At the DFT-PBEsol level, CaFe2O4 in Cmcm (-2% uniaxial strain along [001]) shows a distance from oxygen to the furthest atom in its first coordination sphere of 2.092 angstrom and a mean transverse strain ε_trans of 0.296 %.
At the DFT-PBEsol level, Mg2ZnO3 in P-3m1 shows a static dielectric constant ε0 of 13.9.
According to DFT-PBE, cubic Ag₃Pt in Pm-3m has a cell volume per atom of 17.1 A^3/atom.
According to DFT-PBEsol, MgLaInO4 in I4mm has an enthalpy of formation of -2.40 eV atom⁻¹.
According to PET-OMat-S (machine-learned potential), a nanosheet of CoBr₂ (+2.4% uniaxial strain along a shortest lattice vector, other dimensions held) has a strain energy of 2.440 meV/atom and a uniaxial stress (tension positive) of 0.786 N/m.
According to PET-MAD-S 1.6 (machine-learned potential), Ge3Si in R3m has an enthalpy of formation of 0.01 eV atom⁻¹.
According to GFN1-xTB (tight binding), SnBi2Te4 in Cmme has an E − E(I-4m2 ordering) of 17.86 meV/atom.
According to DFT (LDA), orthorhombic SnGeS₂ in Pmn2₁ (+1.5% shear strain between [001] and [010]) (remark: doubtful: the k-points may have missed a band edge, or a crossing of bands) has a CBM effective mass of 0.24 m₀.
According to AM05, α-NiS in P6₃/mmc (+3.6% biaxial strain in the (0001) plane, other dimensions held) has a DOS within ~0.2 eV of EF of 0.765 states/eV per atom and a Fermi-surface average of vF of 3.151 10⁵ m/s.
At the HSE06@PBE level, monoclinic Zn₄S₃O in Cm (-2.4% biaxial strain in the (010) plane) shows a calculated Eg^dir of 1.977 eV.
At the SevenNet-l3i5 (machine-learned potential) level, In2GaPAs2 in P3m1 (+3% uniaxial strain along [0001]) shows a cell volume per atom of 27.1 A^3/atom.
At the DFT-PBEsol level, rock-salt SrTe (+3% biaxial strain in the (001) plane) shows a crystallographic density Dx of 4.690 g/cm^3, a mean distance to the closest neighbouring atom of 3.284 angstrom, a shortest Sr–neighbor distance in the first coordination shell of 3.284 angstrom, a distance from strontium to the furthest atom in its first coordination sphere of 3.406 angstrom and an out-of-plane strain ε⊥ for the (001) orientation of -0.715 %. As measured, unstrained SrTe (rock-salt, Fm-3m) has a density of 4.83 g/cm³.